Computed values

[r2SCAN] Y4Ir4Ga (C2/m, No. 12): electrons per atom (filled shells, Ga 4p) = 2.2, band centre from the Fermi level (filled shells, Ga 4p) = -3.50 eV
[r2SCAN] CaLaPt8B2 (P6/mmm, No. 191): electrons per atom (filled shells, La 5d) = 2.0, band centre from the Fermi level (filled shells, La 5d) = -4.07 eV, electrons per atom (filled shells, La 4f) = 0.2, band centre from the Fermi level (filled shells, La 4f) = -3.03 eV, electrons per atom (filled shells, Pt 5d) = 9.0, band centre from the Fermi level (filled shells, Pt 5d) = -3.46 eV
[r2SCAN] La2Y2Ge2N (I4/mmm): electrons per atom (filled shells, La 5d) = 1.9, band centre from the Fermi level (filled shells, La 5d) = -1.96 eV, electrons per atom (filled shells, La 4f) = 0.1, band centre from the Fermi level (filled shells, La 4f) = -1.69 eV, electrons per atom (filled shells, Y 4d) = 1.7, band centre from the Fermi level (filled shells, Y 4d) = -2.83 eV
[r2SCAN] Cs2RbHg2F7 (I4/mmm, No. 139): electrons per atom (filled shells, Cs 5p) = 5.9, band centre from the valence band top (filled shells, Cs 5p) = -6.52 eV, electrons per atom (filled shells, Rb 4p) = 6.0, band centre from the valence band top (filled shells, Rb 4p) = -8.79 eV, electrons per atom (filled shells, Hg 5d) = 9.9, band centre from the valence band top (filled shells, Hg 5d) = -4.33 eV
[r²SCAN+rVV10] TeO2 (tellurium(IV) oxide) (C2/c, No. 15): electrons per atom (filled shells, Te 5s) = 1.5, band centre from the valence band top (filled shells, Te 5s) = -8.81 eV, electrons per atom (filled shells, Te 5p) = 1.9, band centre from the valence band top (filled shells, Te 5p) = -4.63 eV, electrons per atom (filled shells, O 2p) = 4.9, band centre from the valence band top (filled shells, O 2p) = -3.18 eV
[r²SCAN+rVV10] NH4BeF3 (ammonium trifluoroberyllate) (P21/c, No. 14): electrons per atom (filled shells, N 2p) = 4.2, band centre from the valence band top (filled shells, N 2p) = -4.86 eV, electrons per atom (filled shells, H 1s) = 0.4, band centre from the valence band top (filled shells, H 1s) = -5.03 eV, electrons per atom (filled shells, F 2p) = 5.6, band centre from the valence band top (filled shells, F 2p) = -1.40 eV
[r²SCAN+rVV10] Cs5TaO4F2 (Amm2, No. 38): electrons per atom (filled shells, F 2p) = 5.8, band centre from the valence band top (filled shells, F 2p) = -1.72 eV
[r2SCAN] CdZnO2 (R3m, No. 160): electrons per atom (filled shells, Cd 4d) = 9.9, band centre from the valence band top (filled shells, Cd 4d) = -6.76 eV, electrons per atom (filled shells, Zn 3d) = 9.9, band centre from the valence band top (filled shells, Zn 3d) = -4.61 eV, electrons per atom (filled shells, O 2p) = 5.3, band centre from the valence band top (filled shells, O 2p) = -2.47 eV
[r²SCAN+rVV10] TaNb2Te6 (C2/m, No. 12): electrons per atom (filled shells, Te 5p) = 4.1, band centre from the Fermi level (filled shells, Te 5p) = -3.09 eV
[r²SCAN+rVV10] K2LiTlSb2 (Ibam, No. 72): electrons per atom (filled shells, K 3p) = 6.0, band centre from the Fermi level (filled shells, K 3p) = -14.79 eV, electrons per atom (filled shells, Tl 6s) = 1.3, band centre from the Fermi level (filled shells, Tl 6s) = -6.62 eV, electrons per atom (filled shells, Tl 6p) = 1.9, electrons per atom (filled shells, Sb 5s) = 1.7
[r²SCAN+rVV10] C32H28Cl2CuN4 (P-1, No. 2): electrons per atom (filled shells, N 2p) = 3.3, band centre from the valence band top (filled shells, N 2p) = -5.51 eV, electrons per atom (filled shells, H 1s) = 0.7, band centre from the valence band top (filled shells, H 1s) = -6.10 eV, electrons per atom (filled shells, Cu 3d) = 9.3, band centre from the valence band top (filled shells, Cu 3d) = -2.41 eV
[r2SCAN] Hf5TiIn4 (P4/mmm, No. 123): electrons per atom (filled shells, Hf 5d) = 3.1, band centre from the Fermi level (filled shells, Hf 5d) = -1.69 eV, electrons per atom (filled shells, Ti 3d) = 2.8, band centre from the Fermi level (filled shells, Ti 3d) = -1.27 eV, electrons per atom (filled shells, In 5s) = 1.0, band centre from the Fermi level (filled shells, In 5s) = -6.34 eV